First-principles data

We ran HSE06 on AlRu<sub>4</sub>TaTiSi (space group #123) and found that its volume is 13.7 Å³ per atom.
When TlPb<sub>2</sub>Br<sub>5</sub> (thallium dilead pentabromide) (space group #140) is calculated with r2SCAN+rVV10, the volume is 30.7 Å³ per atom.